Computed values

The band of the bend of OH bonded to Si (mixed with the Si-O stretch of OH bonded to Si; motion of the slab's own bonds; the lower in wavenumber of 2 such; 5 modes per cell) at the reacting site before the step O-H* + HfCl4 → O-HfCl3* + HCl on amorphous SiO₂ surface with 4.1 OH groups per nm² (slab model with a cell area of 1.5 nm²) was studied in r2SCAN+rVV10 (remark: such values missed their lab check in r2SCAN+rVV10; one small patch, and a learned potential made the glass), where its ν̃_harm of the band's lowest-wavenumber component equals 846 cm-1, its maximum harmonic wavenumber among the band's modes equals 928 cm-1, its harmonic wavenumber for polarization perpendicular to the surface equals 873 cm-1 and its harmonic vibrational wavenumber for polarisation in the surface plane equals 887 cm-1.
The band of the rock of CH3 bonded to Si (mixed with the antisymmetric Si-C stretch of CH3 bonded to Si; the 2nd highest in wavenumber of 3 such; 2 modes per cell) at the reacting site after the step O-H* + SiMe3(NMe2) → O-SiMe3* + HNMe2 on OH-terminated monoclinic ZrO₂(001) (7.5 bridging OH nm⁻²) (slab model with a cell area of 1.1 nm²) was studied in r2SCAN+rVV10 (remark: such values missed their lab check in r2SCAN+rVV10; the product may have lower forms), where its ν̃_harm of the band's lowest-wavenumber component equals 750 cm-1 and its maximum harmonic wavenumber among the band's modes equals 767 cm-1.